DFT results

Crystal; System; Functional; Remark; Mean defect scattering rate of 2 THz phonons [ns⁻¹]; Mean defect scattering rate of 3 THz phonons [ns⁻¹]; Mean defect scattering rate of 4 THz phonons [ns⁻¹]; Mean defect scattering rate of 6 THz phonons [ns⁻¹]; Mean defect scattering rate of 8 THz phonons [ns⁻¹]; Mean defect scattering rate of 12 THz phonons [ns⁻¹]
4H-carborundum; Fe in an interstitial position, 4H host, 1×10²⁰ defects per cm³ in charge state -2, scattering by free electrons and holes omitted; r²SCAN + T-matrix and Boltzmann transport; "this method missed its lab check on dopants that give free carriers; the defect's scattering is probably a little low"; 0.44; 2.7; 11; 140; 160; 87